Computed values

| Compound | Case | Functional | Remark | Core-level Zr 3d5/2 binding-energy shift (relative to the substrate's own line) [eV] |
|---|---|---|---|---|
| ZrO2(-111) (monoclinic, hydroxylated, bridging OH at 4.5 nm⁻²) | surface Zr atom (bonded to 7 O, and to F of the adsorbate; 1.2 Å below the adsorbate-free surface's top heavy atom) beside intact adsorbed hexafluorobutadiene, coverage 0.75 × 10¹⁴ cm⁻² | HSE06 ΔSCF on r2SCAN+rVV10 geometries | its lab check passed, but had no case like this; less sure for a transition metal in a compound | 0.63 |